Task: estimate the PET-OMat-S (machine-learned potential) result for SrBaNI (P-6m2, no. 187) (remark: without LO-TO splitting).
Answer: highest optical phonon frequency at Γ 376 cm⁻¹

Task: estimate the WC result for Hf2GaC (R-3m, no. 166).
Answer: average DOS within approximately ±0.2 eV of the Fermi level 0.276 states/eV per atom and average band velocity magnitude at EF 6.150 10⁵ m/s

Task: estimate the r²SCAN+SOC result for Cs2BaMgI2Br4 (I4/mmm, no. 139) (remark: doubtful: it includes the strain energy of another functional's geometry).
Answer: formation energy per atom -2.06 eV per atom

Task: estimate the MACE-MPA-0 (machine-learned potential) result for ZrTi3Si4 (Cm) (+2% uniaxial strain along [100]) (remark: without LO-TO splitting).
Answer: highest optical phonon frequency at Γ 417 cm⁻¹